- AgCSO3F3 (R-3, #148), (0001) facet, 3 F termination above C, from the bulk band edges: hybrid DFT (HSE06) valence band maximum below the vacuum level 7.9 eV
- MgTa2O6 (P42/mnm), (100) surface, ending in 3 O over MgTa2, from the bulk band edges: DFT (r2SCAN) valence band maximum below the vacuum level 8.3 eV